First-principles data

Formula & Symmetry & Case & Theory & Remark & Result \\
\hline
zircon-type YAsO$_{4}$ & - & temperature: 300 & r²SCAN & - & LTC in the direction of easiest heat flow at 300 K from the phonon Boltzmann equation at the r2SCAN level 17.84 W/m·K; average lattice thermal conductivity κ$_{L}$ at 300 K without isotope scattering (Boltzmann transport equation, r2SCAN) 13.33 W/m·K; r2SCAN BTE 4ph share of heat-carrying phonon scattering at T = 300 K 6.1 %; Λ at κ$_{cum}$/κ$_{L}$ = 0.5 (r2SCAN phonon BTE, 300 K) 36.6 nm; aa component of the lattice thermal conductivity tensor at 300 K (BTE with r2SCAN force constants) 11.05 W/m·K; lattice thermal cond. κ$_{latt}$ ∥ b (T = 300 K, r2SCAN, Boltzmann eq.) 11.05 W/m·K \\
Ba$_{3}$CaMg$_{5}$Bi$_{6}$ & P31m & wavelength: 980, thickness: 1000, diameter: 20, bias: 1, gap: HSE06, bands: hse06 & a photodiode's simulation (drift-diffusion, with HSE06's gap and carriers and r2SCAN's spectrum) & - & photodetector bandwidth 19.51 GHz; QE at 980 nm 95 %; product of 3 dB bandwidth and QE 18.46 GHz; saturation photocurrent density 1619.3 A/cm² \\
MoRu$_{3}$B$_{4}$ & P$\bar{6}$m2 & - & r²SCAN & - & volume per atom 10.3 Å³/atom \\
Y$_{3}$InO & Pm$\bar{3}$m & spin-orbit: if heavy & linear response in r2SCAN & - & electron-phonon coupling constant λ 0.41 \\
Na2SnGeI3Br3 & R3 & (2-1-13) surface & r2SCAN+rVV10 & - & surface energy γ 0.21 J m-2 \\
Ga$_{6}$Ge$_{4}$O$_{15}$ & P3 & - & r²SCAN & - & formation energy per atom -1.84 eV atom⁻¹ \\
La$_{3}$Ga$_{2}$AlCr$_{2}$O$_{12}$ & I$\bar{4}$2d & - & Boltzmann equation in r2SCAN & without scattering by spins & r2SCAN Boltzmann-transport lattice thermal conductivity anisotropy (highest/lowest direction) at 300 K 1.04; lattice thermal conductivity along the least conductive direction at 300 K (r2SCAN) 8.40 W/m·K; average lattice thermal conductivity at 300 K from the Boltzmann transport equation with r2SCAN 8.53 W/m·K \\
Sb4TeSe5 & R3m & - & r2SCAN+rVV10 & - & formation energy per atom -0.25 eV atom⁻¹ \\